Formula  Symmetry  Functional  Result
NaAg2PtBr8  P2/m  r2SCAN+rVV10  formation enthalpy -0.59 eV/atom
KOH·H2O  P2_1/c  r2SCAN shifted to the HSE06 gap  refractive index nb at 589 nm 1.49; RI (589 nm, ⊥ bc plane) 1.50; refractive index at 589 nm for light polarized along c 1.53
Na2As3  Fmmm  r²SCAN  minimum As–As interatomic distance 2.40 Å; shortest Na–As bond length 3.17 Å
RbLiPtCl6  P312  r2SCAN+rVV10 shifted to the HSE06 gap  refractive index extrapolated to infinite wavelength 1.84; electronic contribution to the dielectric constant 3.40; 589 nm refractive index 1.91; optical birefringence (λ → ∞) 0.028; birefringence Δn at 589 nm 0.041; Abbe number 16
Y4IrAg  F-43m  r²SCAN  ⟨q_Bader⟩(Y) 1.18 e; ⟨q_Bader⟩(Ir) -2.93 e; ⟨q_Bader⟩(Ag) -1.60 e
HfTa4Fe5  P4/mmm  r²SCAN  formation enthalpy -0.06 eV/atom
BaYF5  C2/c  r²SCAN  B/G 2.38; longitudinal sound velocity vL 4.89 km s⁻¹; transverse speed of sound 2.54 km s⁻¹; average sound velocity 2.84 km s⁻¹; θD 343 K; κ_min 0.91 W/m-K
Tl2WF7  Cc  r2SCAN+U  volume per atom 16.8 Å³ per atom
InHf3F15  R-3c  r²SCAN  shear elastic modulus 54.1 GPa; E-modulus 139 GPa; Poisson ratio (ν) 0.28; mass per unit volume 6.67 g cm⁻³; bulk modulus of elasticity 104 GPa; universal anisotropy factor AU 3.3
NbFe6Al6  Immm  r²SCAN  ρ × λ (worst axis) 22.3 ×10⁻¹⁶ Ω m²; spin polarization of the current -3 %
SrPd5Ge3  Cmcm  r²SCAN  L* 79; a* value -1; CIE b* 4; CIELAB chroma C* 4
Gd5Sn3O  I4/mcm  r²SCAN  ⟨q_Bader⟩(Gd) 1.39 e; ⟨q_Bader⟩(Sn) -1.84 e; ⟨q_Bader⟩(O) -1.42 e